Simulation summary

crystal & method & remark & distance to the nearest Ru atom at the step's foot [Å] & Bader net atomic charge at the bottom of the step [e] & absolute Hirshfeld spin magnetic moment at the base of the step [μ_B] \\
\hline
single ruthenium adatom at a B step with a triangular microfacet on Ru(0001), with Cu in every third edge site & GGA-PBEsol & functionals disagree on its spin; the added element's arrangement is assumed & 2.47 & -0.06 & 0.00 \\